Simulation summary

tetragonal ordered InP0.5As0.5 (P-4m2, #115) was studied in PBE+D3 (remark: doubtful: the gap is so narrow that the bands may be crossed or inverted), where its computed smallest direct gap equals 0.028 eV.

LaCu2 (P6/mmm) (-1.5% biaxial strain in the (11-20) plane, other dimensions held) was studied in PET-OMat-S (machine-learned potential), where its energy relative to the unstrained cell equals 4.166 meV/atom and its mean in-plane stress, positive in tension equals -2.182 GPa.

Within GGA-PBEsol, monoclinic NbVO5 (Cm, #8) (-1.2% equibiaxial strain in (001)) is found to have a volume of 13 Å³/atom.

Within revPBE+D3(BJ), trigonal In3GaSe3S (P3m1, #156) ((0001) in-plane biaxial strain of +1.5%, no out-of-plane cell relaxation) is found to have a computed band gap of 0.3 eV.

Within PET-OMAD-S (machine-learned potential), hexagonal HfSc3 (P-6m2, #187) is found to have a lowest optical phonon at the zone centre (negative if imaginary) of 72.46 cm⁻¹.

Within GGA-PBE, orthorhombic MnCo3Ge2 (Pnma, #62) is found to have a lattice constant a of 6.605 Å, a lattice constant b of 2.897 Å and a lattice constant c of 15.53 Å.

monoclinic ZrTi2N3 (C2/m, #12) ((010) in-plane biaxial strain of +2.4%, no out-of-plane cell relaxation) was studied in GGA-PBEsol, where its computed band gap equals 0.0 eV.

Within SCAN, tetragonal CuZn (P4/mmm, #123) (remark: doubtful: it includes the strain energy of another functional's geometry) is found to have an energy relative to the CuPt type structure of -34.53 meV/atom.

orthorhombic Pb2ZrTiO6 (Amm2, #38) was studied in GGA-PBEsol, where its volume equals 13 Å³/atom.

Within GGA-PBE, tetragonal Sr2NbTiO6 (P4/mmm, #123) (uniaxial strain ∥ [001]: -1.6%) is found to have a density of states within about 0.2 eV of the Fermi level of 0.207 states/eV per atom, an energy relative to the unstrained cell of 3.272 meV/atom and a uniaxial stress, positive in tension of -4.978 GPa.

tetragonal Zr4CAs4 (I4/mmm, #139) (pressure: 3 GPa) was studied in GGA-PBEsol, where its volume equals 25 Å³/atom.

wurtzite AlN (P63mc) (+1.6% biaxial strain in the (10-10) plane) was studied in GGA-PBEsol, where its computed band gap equals 4.0 eV. As measured, unstrained AlN (wurtzite, P63mc) has a band gap of 6.2 eV (300 K, direct).